| formula | space group | case | theory | unpaired-electron count n_unp at a net charge of +2 | unpaired-electron count n_unp at a net charge of +1 | unpaired-electron count n_unp at a net charge of 0 | unpaired-electron count n_unp at a net charge of -1 |
|---|---|---|---|---|---|---|---|
| CaHNaO4Si | P2_1, No. 4 | N at the O position (NO), Wyckoff position 2a (0.29, 0.69, 0.29) | r²SCAN with HSE06 band edges | 1 | 0.00 | 1 | 0.00 |